DFT results

formula, system, functional, remark, "log10 of the reaction probability per collision from the gas (300 °C, if the layer doesn't block it)"
reaction (CH3)2NNH2* → N(CH3)2* + NH2* on Ru(0001) precovered with 1.3 dmpd per nm², "1.59 nm² cell, dmpd: 2,4-dimethylpentadienyl", harmonic transition-state theory on optB88-vdW//rev-vdW-DF2, "the same calculation in rev-vdW-DF2 missed its lab check on clean surfaces' barriers; any barrier to entering the layer is left out; may be too fast, as any rise to the separated fragments isn't counted", 0.0